Crystal & Functional & Remark & Reaction energy (each species adsorbed separately) [eV] \\
\hline
CHCHCHCHCCHC* dissociation to CCHCHCHCCHC* + H* at the (111) surface of rhodium & optB88-vdW//rev-vdW-DF2 & not checked against measurements & -0.10 \\